Simulation summary

DFT-r2SCAN gives Ca$_2$Ni$_3$P$_4$ (space group P$\bar{4}$m2) an ε$_2$ at 0.5 eV excluding the intraband (Drude) term of 52, an ε$_2$ at 0.75 eV excluding the intraband (Drude) term of 28, an ε$_2$ at 1 eV excluding the intraband (Drude) term of 19, an ε$_2$ at 1.25 eV excluding the intraband (Drude) term of 14, an ε$_2$ at 1.5 eV excluding the intraband (Drude) term of 11 and an ε$_2$ at 2 eV excluding the intraband (Drude) term of 8.0.
r2SCAN+rVV10 predicts that Ba$_6$N$_3$Se (space group P2$_1$/m) has an ω$_p$ of 0.97 eV, a r.m.s. Fermi speed of 3.40 ×10⁵ m/s, a λ × ρ$_0$ of 182 ×10⁻¹⁶ Ω m², a minimum unscreened plasma frequency of 0.27 eV, a largest principal value of ω$_p$ of 1.61 eV and a product of bulk resistivity and mean free path (ρ$_{0λ}$) along the optimal axis of 68.1 ×10⁻¹⁶ Ω m².
DFT-r2SCAN gives Sr$_2$CaGeO (space group P4/mmm) an ε$_2$ at 3 eV excluding the intraband (Drude) term of 11 and an ε$_2$ at 5 eV excluding the intraband (Drude) term of 3.5.
r2SCAN+rVV10 predicts that Ca$_6$IrSb$_2$ (space group P$\bar{6}$2m) has a maximum integrated spin magnetization within an atomic sphere of 0.27 Bohr magnetons.
DFT-r2SCAN predicts that Ca$_2$GaVO$_6$ (space group P2$_1$/c) has a hull distance of 65 meV/atom, an atomization energy per atom of 5.67 eV atom⁻¹ and a crystallographic density D$_x$ of 4.62 g cm⁻³.
DFT-HSE06 predicts that CaPb(CO$_3$)$_2$ (space group R$\bar{3}$) has a calculated minimum direct band gap of 5.79 eV, a calculated band gap with SOC of 5.03 eV and a calculated E$_g$^dir (with SOC) of 5.20 eV.
DFT-r2SCAN gives Sc$_2$MgNi (space group P4/mmm) a rigidity modulus of 32.2 GPa, a Young modulus of 83.0 GPa, a Poisson's ratio of 0.29, a crystallographic density D$_x$ of 3.65 g cm⁻³, a bulk modulus B of 62.9 GPa and a universal anisotropy index (5G_V/G$_R$ + K$_V$/K$_R$ − 6) of 1.8.
DFT-r2SCAN predicts that C40 NbSi$_2$ has an avg. Bader vol. (Nb) of 13.7 Å3 and an avg. Bader vol. (Si) of 15.0 Å3.
r2SCAN+U gives MnSO$_4$ (space group Pmn2$_1$) an avg. Bader vol. (Mn) of 10.6 Å3, an avg. Bader vol. (S) of 3.4 Å3 and an avg. Bader vol. (O) of 13.9 Å3.
r2SCAN shifted to the HSE06 gap gives Sm$_3$TaO$_7$ (space group Cmcm) a long-wavelength index of refraction of 2.02, an ε$_∞$ of 4.08, a real refractive index (589 nm) of 2.06, a long-wavelength birefringence of 0.046, an optical anisotropy Δn (589 nm) of 0.052 and an Abbe value of 39.
r2SCAN+rVV10 predicts that IrBi4 (space group I41/a, tetragonal) has an avg. Bader vol. (Ir) of 22.8 Å3 and an avg. Bader vol. (Bi) of 29.4 Å3.
DFT-r2SCAN predicts that LaPt$_4$Zn$_2$Al (space group R$\bar{3}$m) has a total DOS at the Fermi energy calculated with SOC of 0.45 per eV per atom and a cohesive energy with SOC of 4.74 eV atom⁻¹.